Calculated properties

| crystal | case | method | remark | result |
|---|---|---|---|---|
| Au–Tl pair (neutral atoms, isolated) | lowest electronic state obtained, classical binary collision, repulsive part of the potential only, energy in the centre-of-mass frame | scalar-relativistic ωB97M-V | not checked against measurements | momentum-transfer cross section (at 100 eV) 6.21 Å²; momentum-transfer cross section (at 300 eV) 4.12 Å²; momentum-transfer cross section (at 1000 eV) 2.42 Å²; momentum-transfer cross section (at 3000 eV) 1.39 Å² |
| zinc-blende Si0.5Ge0.5 | interstitial F, an ordered alloy, charge 0, spin 1/2, about Cs symmetry, nucleus: Ge with 4 Si at 2.38 to 2.41 Å, 3.27 Å from the atom with the most spin, mean of 2 alike | HSE06 | this charge is never the stable one; the isotropic part lacks core polarization | isotropic ⁷³Ge hyperfine coupling a -16.1 MHz; axial ⁷³Ge hyperfine coupling b (A∥ = a + 2b) 0.29 MHz |
| electron-attachment-induced cleavage of vapor-phase SnCl4(OH2) into neutral SnCl3(OH2) and the atomic chlorine anion | - | B2GP-PLYP-D3(BJ)//ωB97X-D3(BJ) | not checked against measurements | thermochemical threshold energy at 0 K -0.11 eV |
| gaseous Co(OSi(OH)3)(CO)2 | - | ωB97X-D3(BJ) | - | dipole moment 1.70 D |